Computed values

BiMg2O4 in C2/m, (11-1) surface
functional: r²SCAN
surface formation energy: 0.40 J/m^2

rhombohedral Na2Hf(OH)6 in R-3, #148
functional: r2SCAN+rVV10
incompressibility: 37 GPa

cubic Fe-Ir compound FeIr3 in Pm-3m, #221
functional: r²SCAN
current spin polarisation (positive for majority spin): 0.00 %
minimum plasma frequency over all directions: 5.08 eV
largest plasma energy ħω_p along any direction: 5.08 eV
resistivity scaling figure of merit ρ_0 × λ: 8.3 10⁻¹⁶ Ω m²
ρλ figure of merit along the optimum axis: 8.3 10⁻¹⁶ Ω m²
ρλ along the worst axis: 8.3 10⁻¹⁶ Ω m²

K2V3O8 in P4bm
functional: r²SCAN
ρ_calc: 2.88 g cm⁻³
energy relative to competing phases: -11 meV atom⁻¹
cohesion energy: 5.54 eV/atom

Mg2HgZnS4 in I-42m
functional: DD-r2SCANH with spin-orbit coupling
calculated band gap: 3.36 eV

cubic Ti2Ir6B (titanium iridium boride) in Fm-3m, #225
functional: r²SCAN
atomic volume: 13.7 Å³/atom

orthorhombic Ca2Pd4Ge3 (calcium palladium germanide) in Cmce, #64
functional: r²SCAN
modulus of elasticity in shear: 31 GPa
modulus of elasticity in tension: 85 GPa

MnFeAl in P-3m1, no spin
functional: r²SCAN
ρ_calc: 6.86 g cm⁻³
cohesion energy: 3.65 eV/atom
electronic density of states at the Fermi level N(E_F): 0.754 per eV per atom